Task: estimate the transition-state theory on HSE06-D3(BJ)//r²SCAN+rVV10 with a ωB97M-V cluster correction result for the reaction SiH2Cl2(g) → SiH2Cl* + Cl* (dissociative adsorption) at the two atoms of the upper terrace's last dimer (bare Si and bare Si) on otherwise H-passivated Si(001)-2×1 surface with rebonded SB steps (4.73 nm² supercell) (remark: r2SCAN+rVV10 missed its lab check on barriers).
Answer: log10(k/s⁻¹) from the adsorbed state at 800 °C 11.2 and log10(k/s⁻¹) from the adsorbed state at 1000 °C 11.3